When Mn2FeCoNi12 (Pmmm) is calculated with PET-OMat-S (machine-learned potential), the softest optical mode frequency at q = 0 (negative if unstable) is 148.5 cm-1.

We ran r2SCAN meta-GGA on ZrSiO4 (I41/amd) and found that its softest optical mode frequency at q = 0 (negative if unstable) is 138.7 cm-1, its average high-frequency dielectric constant is 3.877, its long-wavelength refractive index n∞ averaged over polarisation directions is 1.969 and its refractive index difference ne − no is 0.052. Measurements on ZrSiO4 (I41/amd) find an electronic permittivity of 3.84 (zircon, at optical frequencies, approximate), a refractive index of 1.923 (zircon, at 589 nm, approximate) and a size of the birefringence of 0.059 (zircon, at 589 nm, high type).

When Rb2SnO2 (P212121) is calculated with PET-OMat-S+D3(BJ) (machine-learned potential), the softest optical mode frequency at q = 0 (negative if unstable) is 38.15 cm-1.

When carbon (R-3m) (+1.6% biaxial (0001) strain at constant perpendicular cell length) is calculated with DFT-LDA, the softest optical mode frequency at q = 0 (negative if unstable) is 32.14 cm-1.

We ran PBEsol+D3(BJ) on InAl2BP4 (P3m1) (uniaxially strained by +1.5% along [0001]) and found that its softest optical mode frequency at q = 0 (negative if unstable) is 49.05 cm-1.

We ran DFT (PBE) on Si3CO8 (C2) and found that its softest optical mode frequency at q = 0 (negative if unstable) is 69.11 cm-1, its average high-frequency dielectric constant is 2.529 and its long-wavelength refractive index n∞ averaged over polarisation directions is 1.590.

We ran DFT (PBEsol) on SrCd2Sb2 (P-3m1) and found that its softest optical mode frequency at q = 0 (negative if unstable) is 42.41 cm-1.

We ran r2SCAN meta-GGA on an isolated sheet of InGaS2 and found that its softest optical mode frequency at q = 0 (negative if unstable) is 56.67 cm-1.